{"compound": "silicon (Si)", "system": "gold on a lattice site neighboring vanadium in an interstitial position, charge 0, spin 1, about C3v symmetry, nucleus: Si with 3 Si at 2.32 to 2.33 Å and 1 Au at 2.34 Å, 4.92 Å from the atom with the most spin", "method": "r²SCAN on HSE06 geometries", "remark": "the isotropic part lacks core polarization", "isotropic ²⁹Si hyperfine coupling a [MHz]": 13.5, "axial ²⁹Si hyperfine coupling b (A∥ = a + 2b) [MHz]": 5.98}
{"compound": "3C-SiC", "space_group": "F-43m", "system": "B on C's site next to N on C's site, 3C polytype, charge +1, spin 1/2, about Cs symmetry, nucleus: Si with 4 C at 1.88 to 1.90 Å, 4.76 Å from the atom with the most spin, mean of 2 alike", "method": "DD-PBE0 on HSE06 geometries", "remark": "the isotropic part lacks core polarization", "isotropic ²⁹Si hyperfine coupling a [MHz]": -1.41, "axial ²⁹Si hyperfine coupling b (A∥ = a + 2b) [MHz]": -2.79}